DFT results

According to HSE06 ΔSCF, a Si atom (bonded to 1 O at 1.68 Å and 3 Si at 2.32 to 2.36 Å; bonded to the added O; 1.0 Å into the Si from the interface) at a Si dangling bond (backed by three Si, a centre of the Pb family) with added OH (charge 0; 0.7 Å into the Si from the interface) in a stack of Si4O5N2 film on the Si(001) substrate (remark: atoms' shifts narrowly missed their lab check; one small model of the interface; the frozen core made Si's shifts 12% too large in test molecules) has a core-level Si 2p binding-energy shift (relative to the same atom without the defect) of 0.67 eV.
According to r2SCAN ΔSCF on HSE06 geometries, a Si atom (bonded to 4 O at 1.58 to 1.70 Å; 4.7 Å from the defect's centre; 1.0 Å into the amorphous SiO2 from the interface) at an O vacancy with added 2 H (charge +4; 0.4 Å into the amorphous SiO2 from the interface) in a stack of orthorhombic Hf0.5Zr0.5O2(100) slab supported on non-crystalline SiO2 (remark: atoms' shifts narrowly missed their lab check; one small model of the interface; the alloy is an ordered stand-in; the passivant doesn't stay bonded at the defect; the frozen core made Si's shifts 12% too large in test molecules) has a core-level Si 2p binding-energy shift (relative to the same atom without the defect) of 1.10 eV.
At the r2SCAN ΔSCF on HSE06 geometries level, a Si atom (bonded to 1 F at 1.57 Å and 3 O at 1.62 to 1.64 Å; bonded to the added F; 3.8 Å into the amorphous SiO2 from the interface) at a Si dangling bond (backed by three O) with added F (charge 0; 4.0 Å into the amorphous SiO2 from the interface) in a stack of SiO2 on Si(001) (model 4) (remark: atoms' shifts narrowly missed their lab check; one small model of the interface; the frozen core made Si's shifts 12% too large in test molecules) shows a core-level Si 2p binding-energy shift (relative to the same atom without the defect) of 0.92 eV.
According to r2SCAN ΔSCF on HSE06 geometries, a Si atom (bonded to 4 O at 1.62 to 1.75 Å; 2.5 Å from the defect's centre; 1.7 Å into the amorphous SiO2 from the Si/SiO2 interface at the channel's lower face) at an O vacancy (charge +2; 1.7 Å into the amorphous SiO2 from the SiO2/Hf0.5Zr0.5O2 interface nearest the channel's lower face) in a stack of Hf0.5Zr0.5O2/SiO2 on Si(001) (remark: atoms' shifts narrowly missed their lab check; one small model of the interface; a final state kept from drawing electrons into an empty level; the frozen core made Si's shifts 12% too large in test molecules; not converged with the cell's size) has a core-level Si 2p binding-energy shift (relative to the same atom without the defect) of 0.76 eV.
At the HSE06 ΔSCF level, a Si atom (bonded to 4 C at 1.84 to 1.88 Å; bonded to the added C; 5.8 Å into the 4H-SiC from the interface at the Si face (0001) of 4H-SiC) at interstitial C (charge +1; spin moment 1 μB; 6.8 Å into the 4H-SiC from the interface at the Si face (0001) of 4H-SiC) in a stack of SiO2 on polar 4H-SiC surfaces (remark: atoms' shifts narrowly missed their lab check; one small model of the interface; the mean of any spin-split line; the frozen core made Si's shifts 12% too large in test molecules) shows a core-level Si 2p binding-energy shift (relative to the same atom without the defect) of 0.53 eV.
According to HSE06 ΔSCF on r2SCAN geometries, the P-B pair (P_{C}–B_{C}) in 4H-carborundum [P6_3mc] (4H polytype, charge 0, on the C site with 4 Si at 1.89 Å and the C site with 4 Si at 1.88 to 1.90 Å, atom: Si with 2 C at 1.86 to 1.87 Å, 1 B at 1.89 Å and 1 P at 2.15 Å, 1.9 Å from the defect) (remark: such values missed their lab check; the frozen core may make Si's shifts 10 to 20% too large) has a core-level Si 2p binding-energy shift (relative to the same site in the perfect crystal) of -0.78 eV and a core-level Si 2p binding-energy shift (relative to the mean over Si's sites in the perfect crystal) of -0.79 eV.
At the r2SCAN ΔSCF on HSE06 geometries level, a Si atom (bonded to 4 O at 1.60 to 1.65 Å; 3.5 Å from the defect's centre; 4.3 Å into the amorphous SiO2 from the other interface) at interstitial H (charge +1; 6.7 Å into the amorphous SiO2 from the interface) in a stack of monoclinic HfO2(001) slab supported on non-crystalline SiO2 (remark: atoms' shifts narrowly missed their lab check; one small model of the interface; the frozen core made Si's shifts 12% too large in test molecules) shows a core-level Si 2p binding-energy shift (relative to the same atom without the defect) of 0.81 eV.